Simulation summary

transition-state theory on HSE06-D3(BJ)//r2SCAN+rVV10 predicts that the reaction C6H15Si* + H2O → C6H16OSi + H* at a full inhibitor layer of butyl(dimethylamino)dimethylsilane (bound by SiMe2(nBu)(NMe2) + H* → SiC6H15* + C2H7N; 2.5 per nm²) on amorphous HfO2 with 6.7 OH per nm² (1.19 nm² cell, gas at 10 Pa) (remark: r2SCAN+rVV10 missed its lab check on layers' densities and losses; one patch of a glass that a learned potential made; the saddle may be that of another motion; with estimated vibrations) has a log10 of the surface reaction rate constant relative to the adsorbed state, k in s⁻¹, T = 250 °C of 1.4.